LAK on r2SCAN geometries predicts that an O atom (bonded to 1 In, 1 Ga and 2 Zn at 1.90 to 2.17 Å) (the lower in coupling of 2 such) in amorphous InGaZnO4 (defect-free, quenched sample 5) (remark: such values missed their lab check; a learned potential made the glass) has a C_Q(¹⁷O) of -2.71 MHz.